rhodium on a film of 2 ZnSe atomic layers on (110)-oriented GaP
functional: DFT (PBEsol)
midgap state density (log10): 13.23 per eV and cm²
ideal work of adhesion: 0.862 J m⁻²

ReSiN3 (P-3m1, #164)
functional: hybrid DFT (HSE06)
computed energy band gap: 0.00 eV